We ran hybrid DFT (HSE06) on a thin (110)-oriented layer of BaGa₂Al₄ (thickness ≈ 9 Å, indices referred to the ordered cell, In substituted for the outermost Ga) and found that its computed band gap is 0.00 eV.

When Tl₂ReCl₂Br₄ (space group C2/m, No. 12) is calculated with HISS (remark: not the ground state), the computed band gap is 3.09 eV.

We ran hybrid DFT (HSE06) on a (11-20) slab of Co₃AgCu₂ (space group P3m1, No. 156) (7.7 Å thick) and found that its computed band gap is 0.00 eV.

When Cs₃TlGa₂O₆ (space group C2/m, No. 12) is calculated with GW (G₀W₀@HSE06), the computed band gap is 3.44 eV.

When a (0001) slab of Ta₂Co₃Au₂ (space group R-3m, No. 166) (13.3 Å thick) is calculated with DFT (r2SCAN) (remark: doubtful), the computed band gap is 0.00 eV.

We ran DFT (PBEsol) on a (11-20) slab of CoPdNi₄ (space group P3m1, No. 156) (7.6 Å thick) and found that its computed band gap is 0.00 eV.

We ran sX-LDA on Ga₃Al₂P₄Sb (space group Imm2, No. 44) and found that its computed band gap is 1.11 eV.

When Ag₂CuAl (space group P4mm, No. 99) is calculated with hybrid DFT (HSE06), the computed band gap is 0.00 eV.